m-HfO2(010) clad between Pt(111) electrode layers, interstitial O (1.9 Å into the monoclinic HfO2(010) from the electrode's outer plane; nearest its centre are O at 0.0 Å, Pt at 2.0 Å and Hf at 2.1 Å) in a stack | PBEsol on r2SCAN geometries (remark: atoms' shifts narrowly missed their lab check; one small model of the interface) | initial-state Pt 4f binding-energy shift caused by the defect (mean over 2 atoms 3.4 Å from the defect's centre): -0.06 eV | initial-state Pt 4f binding-energy shift caused by the defect (one atom 3.5 Å from the defect's centre): -0.04 eV | initial-state O 1s binding-energy shift caused by the defect (one atom 3.5 Å from the defect's centre): -0.05 eV